formula, symmetry, system, theory, change in cell volume [%]
MgTiO3, P4mm, at 10 GPa, DFT-r2SCAN, -10.14
Ni3Cu3Sn2, R3m, at p = 6 GPa, DFT-r2SCAN, -3.475
ScGe2SbTe5, P3m1, at p = 1 GPa, rev-vdW-DF2, -2.143
tetragonal zirconium(IV) oxide, -, at p = 5 GPa, DFT-PBEsol, -2.461
CuBiO2, P4mm, at 4 GPa, DFT-PBEsol, -5.300
Nd2CuO4-type La2PdO4, -, at p = 8 GPa, DFT-r2SCAN, -5.182
LaRh3, R-3m, at 9 GPa, DFT-PBEsol, -4.691
Si2C3, R3m, at p = 3 GPa, r2SCAN+rVV10, -6.346
Cu2SbBr, P3m1, at 1 GPa, PBE+D3(BJ), -2.672
RuWO5, I4mm, at p = 6 GPa, DFT-PBEsol, -5.116
InBN2, R3m, at p = 5 GPa, DFT-PBEsol, -2.683
TaVO5, I4mm, at p = 5 GPa, DFT-PBEsol, -3.267
TaBi2SbO10, P4mm, at 1.5 GPa, DFT-PBEsol, -1.997
SnSi5C6, P3m1, at 6 GPa, DFT-PBEsol, -2.772
Co2PdPtCu4, P4mm, at p = 5 GPa, DFT-PBE, -2.808
La2AlAs3, P-6m2, at p = 2 GPa, DFT-PBEsol, -2.797
TiCrN2, R-3m, at p = 3 GPa, DFT-PBEsol, -1.000
hexagonal boron nitride, -, at p = 2 GPa, rev-vdW-DF2, -4.627
Cs2CdSeSO6, R3m, at p = 3 GPa, DFT-r2SCAN, -6.082
t-elemental selenium, -, at p = 1 GPa, PBE+D3(BJ), -3.696
Li4Cl3Br, R-3m, at p = 8 GPa, DFT-PBE, -16.50
CdSc2SnO6, P-6m2, at p = 6 GPa, DFT-r2SCAN, -4.091
Li2TaNbO6, R3, at p = 10 GPa, DFT-PBE, -9.721
ZnSbAsO, P4/nmm, at 6 GPa, DFT-r2SCAN, -6.226
lutetium orthotantalate, P-4m2, at p = 10 GPa, DFT-PBEsol, -4.519
Cd3F2Br4, I4/mmm, at p = 4.5 GPa, DFT-PBE, -11.94
NaBiHf2O6, P4/mmm, at p = 10 GPa, DFT-r2SCAN, -4.864
Sb2S2Te, I4/mmm, at 2 GPa, DFT-PBE, -3.800
TaNBr, P3m1, at p = 4.5 GPa, PBE+D3(BJ), -6.238
Zr5C3Si2, R-3m, at p = 6 GPa, DFT (LDA), -3.102
Au3In3N2Sb2, P4mm, at p = 2 GPa, DFT-PBEsol, -2.823
SnCd2Se2Te, P3m1, at p = 4.5 GPa, DFT-PBEsol, -6.146